Computed values

r²SCAN gives Ti2Cu2GeSi [I4mm] a net magnetic moment of 0.00 μB/atom.
HSE predicts that Sn3Nb4O16 [C2] has a net magnetic moment of 0.00 μB/atom.
GGA-PBEsol gives V2O5 [Fdd2] a net magnetic moment of 0.00 μB/atom.
r²SCAN predicts that SrZnAsF [P4/nmm] has a net magnetic moment of 0.00 μB/atom.